r²SCAN predicts that one impact of a neutral 50 eV Ar atom on bare α-quartz SiO2(0001) with a siloxane-bridged termination (at normal incidence, lateral offsets 1.66 Å from O at the top and 1.59 Å from O 0.2 Å down from the top, surface at 0 K, at F_max on the projectile) (remark: not checked against measurements; one trajectory, not a mean) has a system potential energy measured from that of the unperturbed target and the free projectile of 20.54 eV.